surface-hydroxylated m-HfO2(-111) (2.3 OH_t and 2.3 OH_br per nm²), surface Hf atom (bonded to 6 O, and to Cl of the adsorbate; 1.6 Å below the adsorbate-free surface's top heavy atom; one of 2 alike) beside reacted SOCl2 (split into ClOS (on Hf and O) and Cl (on Hf)), 0.76 nm⁻² coverage by PBEsol ΔSCF on r2SCAN+rVV10 geometries (remark: its lab check passed, but had no case like this; other products may be lower; less sure for a transition metal in a compound) => hafnium 4f7/2 core-electron binding energy shift (ΔCEBE) from the same level in the substrate 0.18 eV